Calculated properties

## amorphous SiO2 on amorphous InGaZnO4 (model 2), In atom (bonded to 4 O at 2.07 to 2.25 Å and 1 N at 2.09 Å; bonded to the added N; 1.6 Å into the amorphous InGaZnO4 from the interface) at an O vacancy with 2 N in place of 2 O beside it (charge 0; 1.3 Å into the amorphous InGaZnO4 from the interface) in a stack
HSE06 ΔSCF results
remark: atoms' shifts narrowly missed their lab check; one small model of the interface; includes a wider rearrangement of the stack; atoms move off their sites
core-level In 3d binding-energy shift (relative to the same atom without the defect): 0.16 eV

## amorphous indium gallium oxide with an atomic In:Ga ratio of 2:1, In atom (with a share of the trapped electrons; neighbours O at 2.11, 2.12, 2.24 and 2.39 Å; nearest metal Ga at 2.65 Å; 3.33 Å from the defect) at interstitial H (charge -1; as a hydroxyl; nearest metals In at 2.4 Å, Ga at 2.4 Å, In at 2.6 Å, In at 2.6 Å and In at 3.1 Å)
LAK ΔSCF on r2SCAN geometries results
remark: not checked against measurements; a learned potential made the glass; metals trap two of the electrons, and in HSE06 such forms are almost never as stable as charge +1; includes a lasting rearrangement of the glass; without the cell's charged background, about 0.2 eV higher per unit of positive charge
core-level In 3d binding-energy shift (relative to its element's mean in the defect-free film): -0.48 eV

## a-InGaZnO4 model prepared by cooling at 3 K/ps, In atom (neighbours O at 2.11, 2.13, 2.17, 2.20, 2.28 and 2.44 Å; nearest metal Zn at 3.05 Å; 2.27 Å from the defect) at an O vacancy (charge +2; the missing O was bonded to 2 In and 2 Zn; nearest metals Zn at 2.1 Å, In at 2.2 Å, In at 2.3 Å, Zn at 2.5 Å and Ga at 2.7 Å)
r2SCAN ΔSCF results
remark: not checked against measurements; a learned potential made the glass; includes a lasting rearrangement of the glass; without the cell's charged background, about 0.2 eV higher per unit of positive charge
core-level In 3d binding-energy shift (relative to its element's mean in the defect-free film): 0.04 eV

## amorphous indium gallium oxide with an atomic In:Ga ratio of 3:1, In atom (with a share of the trapped electrons; neighbours O at 2.06, 2.09, 2.11 and 2.25 Å; nearest metal In at 2.85 Å; 6.52 Å from the defect) at interstitial H (charge -1; as a hydroxyl; nearest metals In at 2.5 Å, In at 2.5 Å, In at 2.6 Å, In at 2.8 Å and In at 3.2 Å)
r2SCAN ΔSCF results
remark: not checked against measurements; a learned potential made the glass; metals trap two of the electrons, and in HSE06 such forms are almost never as stable as charge +1; includes a lasting rearrangement of the glass; without the cell's charged background, about 0.2 eV higher per unit of positive charge
core-level In 3d binding-energy shift (relative to its element's mean in the defect-free film): -0.40 eV